At the LDA level, Mg2HfTiO6 (space group No. 225) (remark: doubtful) shows a harmonic average of the effective mass of holes over crystal directions of 1.476 m₀.